When the point defect V_{Ge} (q = 0) (4-fold site) in tetragonal InPd4La2Ge3 [P-4m2] (30-atom supercell, elemental reference states) is calculated with SevenNet-0 (machine-learned potential), the formation energy is 1.11 eV.

We ran PBEsol+DMFT on the (100) surface of NiBi4 [P4/nbm] (9.7 Å film) and found that its calculated band gap is 0.00 eV.

We ran PBEsol on tetragonal GaAlNi2Y4 [P4/mmm] and found that its volume is 20.5 Å³ per atom.

We ran PBEsol on Se substituting for Si (site 1 of 2) in two-layer pseudowollastonite (CaSiO3) [C2/c] (1 in 6) and found that its calculated widest gap near the Fermi level is 2.462 eV and its calculated gap between filled and empty levels is 2.462 eV.

We ran HSE06 on a (110)-oriented slab of ZnCaBa (t ≈ 11 Å, outermost Ba atoms replaced with Eu) and found that its work function is 2.87 eV.

When a (101)-oriented slab of InZn2Hf3 (~12 Å slab cut parallel to {301} of the tetragonal parent structure, with Ag occupying the outermost Zn sites) is calculated with PBEsol, the mean distance to the nearest neighbour is 2.863 Å, the height between the outermost atoms is 10.85 Å and the distance from a replaced site to the nearest atom of the rest of the film is 2.896 Å.

When a neutral Cl-on-Br antisite in BrCl [Cmcm] (32-atom cell, Br-rich) is calculated with rev-vdW-DF2, the formation energy is 0.93 eV.

We ran r2SCAN on the point defect Ir_{Pt} in cubic SnPtHf6 [Pm-3] (1 out of 4) and found that its density of states within about 0.4 eV of the Fermi level is 0.918 states/eV per atom.

When orthorhombic Ir3Cr [Pmmn] is calculated with OFR2, the density of states within about 0.2 eV of the Fermi level is 0.918 states/eV per atom.

When a rhombohedral Cu2NiSr(11-20) slab [R-3m] (6.2 Å slab) is calculated with MACE-MPA-0 (machine-learned potential), the surface energy is 0.95 J/m².

We ran WC on a tetragonal AlNaH4(101) slab [I4_1/a] (13.5 Å slab) and found that its electron affinity is 0.82 eV.

We ran PBEsol on Re substituting for Mo in NbMoCr4 [F-43m] (1 in 4) and found that its substitution energy is -0.14 eV.

When the point defect Cd_{In} in cubic InCu2 [Fd-3m] (1 out of 8) is calculated with PET-OMAD-S (machine-learned potential), the substitution energy is 0.04 eV.

When a (110)-oriented slab of InZnHf2 (t ≈ 8 Å, outermost In atoms replaced with Mg) is calculated with HSE06, the calculated band gap is 0.00 eV.

When a 2D sheet of trigonal InSiTe3 [P-31m] (2-layer slab) is calculated with PBEsol+D3(BJ), the electron affinity is 4.33 eV.

We ran optB86b-vdW on orthorhombic NiTiHfSi3 [Amm2] and found that its density of states within about 0.2 eV of the Fermi level is 0.723 states/eV per atom.